When ZrFe₃ [No. 166] is calculated with r²SCAN, the ρ_calc is 7.53 g/cm^3, the ΔE vs. competing phases is 21 meV atom⁻¹, the E_coh is 5.06 eV per atom and the density of states at the Fermi level is 0.41 per eV per atom.
We ran r²SCAN on Ba3Pt4In4 [I-43m] and found that its E_form is -0.78 eV per atom.
When cubic double perovskite Ba₂ZnWO₆ (temperature: 300, mass of: Zn, mass: 24.3) is calculated with Boltzmann equation in r2SCAN, with Zn's mass set to 24.3, the wave-like tunneling fraction of the lattice thermal conductivity at 300 K from the Boltzmann transport equation in r2SCAN with the mass of one element altered is 8.34 %, the four-phonon scattering fraction for heat-carrying modes at 300 K from the Boltzmann transport equation with r2SCAN and an altered atomic mass for one element is 9.2 %, the mean free path Λ50 at which the normalized cumulative κ_lat reaches 0.5 (r²SCAN BTE, one element's mass modified, T = 300 K) is 20.7 nm, the r2SCAN phonon thermal conductivity in the a direction at 300 K from Boltzmann transport theory with one element's mass artificially altered is 5.04 W/m-K, the r2SCAN lattice thermal conductivity κ_lat in the b direction at 300 K from the Boltzmann transport equation with one element's mass altered is 5.04 W/m-K and the r²SCAN Boltzmann transport lattice thermal conductivity κ_lat along c at 300 K with an artificial mass for one element is 5.04 W/m-K.
When TlAgHgSe₃ [No. 8] is calculated with HSE06, the net magnetization is 0.00 μB per atom.
We ran r²SCAN on LiScSeS [No. 160] and found that its G is 36 GPa and its tensile modulus is 87 GPa.
We ran Boltzmann equation in r2SCAN+rVV10 on MgSb₄Te₇ [No. 164] and found that its wave-like tunneling fraction of the lattice thermal conductivity at 300 K from the Boltzmann transport equation with r2SCAN is 15.29 %, its mean relative phonon linewidth at 300 K (BTE, r2SCAN) is 3.55 % and its lattice thermal conductivity (κxx + κyy + κzz)/3 at 300 K (r2SCAN, BTE) is 1.25 W/m-K.
We ran Boltzmann equation in r2SCAN on CdO [Fm-3m] and found that its wave-like tunneling fraction of the lattice thermal conductivity at 300 K from the Boltzmann transport equation with r2SCAN is 1.86 % and its mean relative phonon linewidth at 300 K (r2SCAN) is 5.6 %.
We ran HSE06+D3 on Na₂PbP₂O₇ [No. 2] and found that its E_form is -2.25 eV per atom.